Computed values

crystal	symmetry	functional	InCuSb–InCuBi mixing energy (F-43m endmembers as reference) [meV/atom]
BiCu4In4Sb3	P-43m, No. 215	DFT-r2SCAN	0.262
BiCu2In2Sb	P-4m2, No. 115	PET-OMat-S (machine-learned potential)	0.209